{"compound": "monolayer MoS2 with an areal density of 0.7 nm⁻² of O substituted on the S sublattice", "system": "recoil ejection of MoO from the surface, MoO incl. shared ligands, outward surface-normal kick, 5 Mo-S, 2 O-Mo surface bonds, Mo 1.63 Å below the top atom, 1.40 nm² cell, 0 K", "method": "r2SCAN meta-GGA", "mean Bader charge on the bonded S neighbors before the kick [e]": -0.56}